Computed values

Formula, Case, Theory, Remark, Reaction energy of the ligand's uptake [eV]
β-ZrF4(100) with one added ZrF4 unit, "reaction ZrI* + F* + HI(g) → ZrI2* + HF(g) at the added Zr atom (originally bonded to 6 F), 1.54 nm² cell", rev-vdW-DF2//r2SCAN+rVV10, not checked against measurements, 0.40
MnCl2(10-14), "reaction Mn(Me2amd)* + Cl* + H(Me2amd)(g) → Mn(Me2amd)2* + HCl(g) (Me2amd = N,N'-dimethylacetamidinate) at a top Mn atom (originally bonded to 5 Cl), 1.58 nm² cell", rev-vdW-DF2//r2SCAN+rVV10, not checked against measurements, 0.51
"α-AlF3(01-12), six-coordinated site", "reaction Al(CF3COO)* + F* + CF3COOH(g) → Al(CF3COO)2* + HF(g) at a top Al atom (originally bonded to 6 F), 1.92 nm² cell", ωB97M-V//r2SCAN+rVV10, not checked against measurements; a state may be metastable, -0.10
"Y2O3(111) (bixbyite, Ia-3, fluorinated surface, 3.1 F/nm²)", "reaction YH* + F* + SiH4(g) → YH2* + SiH3F(g) at a top Y atom (originally bonded to 3 O and 3 F), 1.94 nm² cell", r2SCAN+rVV10, not checked against measurements, 1.32
bare CaO(100), "reaction CaCl2* + NH3(g) → CaCl2(NH3)* at a top Ca atom (originally bonded to 5 O), 1.37 nm² cell", RPBE//r2SCAN+rVV10, not checked against measurements; a state may be metastable, 0.04
pristine bixbyite Sc2O3(111) surface, "reaction Sc(OCH3)2* + CH3OH(g) → Sc(OCH3)3* + H* (on O) at a top Sc atom (originally bonded to 5 O), 1.67 nm² cell", rev-vdW-DF2//r2SCAN+rVV10, not checked against measurements; a state may be metastable, -1.09
β-ZrF4(100) with one added ZrF4 unit, "reaction Zr* + F* + Htfac(g) → Zr(tfac)* + HF(g) (tfac = trifluoroacetylacetonate) at the added Zr atom (originally bonded to 6 F), 1.54 nm² cell", r2SCAN+rVV10, not checked against measurements, -0.72
amorphous-phase HfOF2, "reaction Hf(py)* + pyridine(g) → Hf(py)2* (py = pyridine) at a top Hf atom (originally bonded to 6 F), 1.39 nm² cell", HSE06-D3(BJ)//r2SCAN+rVV10, not checked against measurements; a state may be metastable; one site of one small amorphous model, -1.67
BaF2(111), "reaction BaI* + F* + SiI4(g) → BaI2* + SiFI3(g) at a top Ba atom (originally bonded to 7 F), 1.48 nm² cell", rev-vdW-DF2//r2SCAN+rVV10, not checked against measurements; a state may be metastable, -0.56
fluorinated monoclinic HfO2(-111) surface at a F coverage of 18.3 nm⁻², "reaction Hf(acac)3* + F* + Sn(acac)2(g) → Hf(acac)4* + SnF(acac)(g) at a top Hf atom (originally bonded to 6 F; already out on the surface, 6.3 Å from its lattice site), in a rebuilt form of the surface, 1.31 nm² cell", rev-vdW-DF2//r2SCAN+rVV10, "not checked against measurements; a state may be metastable; crowded by its periodic images; the surface has many rebuilt forms, and lower ones may exist; the surface is metastable, as it has a lower form", 0.53
Ni(111) with an adatom, "reaction Ni* + PF3(g) → Ni(PF3)* at the added Ni atom (originally bonded to 3 Ni), 1.30 nm² cell", RPBE//r2SCAN+rVV10, not checked against measurements; a state may be metastable, -0.87
SnF4(001), "reaction Sn* + CO(g) → Sn(CO)* at a top Sn atom (originally bonded to 6 F), 1.65 nm² cell", ωB97M-V//r2SCAN+rVV10, not checked against measurements; a state may be metastable, 0.34
GaF3(01-12) with one added GaF3 unit, "reaction Ga(C2H5)* + F* + Zn(C2H5)2(g) → Ga(C2H5)2* + ZnF(C2H5)(g) at the added Ga atom (originally bonded to 6 F), 2.01 nm² cell", r2SCAN+rVV10, not checked against measurements, 0.06
LaCl3(10-10), "reaction La(HCOO)* + Cl* + HCOOH(g) → La(HCOO)2* + HCl(g) at a top La atom (originally bonded to 8 Cl), 1.96 nm² cell", r2SCAN+rVV10, not checked against measurements, -0.08
β-PbF2(111) slab, "reaction PbI* + F* + HI(g) → PbI2* + HF(g) at a top Pb atom (originally bonded to 7 F), 1.35 nm² cell", HSE06-D3(BJ)//r2SCAN+rVV10, not checked against measurements; may include a rearrangement of the surface, -0.84
LaF3(0001), "reaction La(OiPr)2* + F* + iPrOH(g) → La(OiPr)3* + HF(g) at a top La atom (originally bonded to 9 F), 1.33 nm² cell", RPBE//r2SCAN+rVV10, not checked against measurements, 1.22
NiF2(110), "reaction Ni(NMe2)* + F* + HNMe2(g) → Ni(NMe2)2* + HF(g) at a top Ni atom (originally bonded to 5 F), 1.20 nm² cell", RPBE//r2SCAN+rVV10, not checked against measurements; its electronic state is in doubt, 1.31
ZnF2(110) with one added ZnF2 unit, "reaction ZnBr* + F* + SiBr4(g) → ZnBr2* + SiFBr3(g) at the added Zn atom (originally bonded to 5 F), 1.65 nm² cell", ωB97M-V//r2SCAN+rVV10, not checked against measurements, -0.99
CuCl(110), "reaction Cu* + PMe3(g) → Cu(PMe3)* at a top Cu atom (originally bonded to 3 Cl), 1.60 nm² cell", ωB97M-V//r2SCAN+rVV10, "not checked against measurements; the whole slab distorted, so it may not be the real surface", -1.44
"fluorinated α-Al2O3(0001), θ(F) = 10.2 nm⁻²", "reaction Al* + F* + HCl(g) → AlCl* + HF(g) at a top Al atom (originally bonded to 3 F and 3 O), in a rebuilt form of the surface, 1.37 nm² cell", RPBE//r2SCAN+rVV10, "not checked against measurements; the surface has many rebuilt forms, and lower ones may exist", 0.09
ScF3(100) (6-fold coordinated site), "reaction Sc(OCH3)2* + F* + Si(CH3)3(OCH3)(g) → Sc(OCH3)3* + SiF(CH3)3(g) at a top Sc atom (originally bonded to 6 F), 1.62 nm² cell", RPBE//r2SCAN+rVV10, not checked against measurements, 0.27
CdF2(111), "reaction Cd* + F* + CH3OH(g) → Cd(OCH3)* + HF(g) at a top Cd atom (originally bonded to 7 F), 1.50 nm² cell", ωB97M-V//r2SCAN+rVV10, not checked against measurements; a state may be metastable, 0.30
pristine α-Fe2O3(01-12), "reaction Fe(HCOO)* + HCOOH(g) → Fe(HCOO)2* + H* (on O) at a top Fe atom (originally bonded to 5 O), 1.35 nm² cell", RPBE//r2SCAN+rVV10, not checked against measurements; a state may be metastable, -0.42
"F/NH-terminated β-Si3N4(0001) (6.0 F/nm², 6.0 NH/nm²)", "reaction Si* + F* + HBr(g) → SiBr* + HF(g) at a top Si atom (originally bonded to 3 N and 1 F), 1.50 nm² cell", HSE06-D3(BJ)//r2SCAN+rVV10, not checked against measurements, 0.50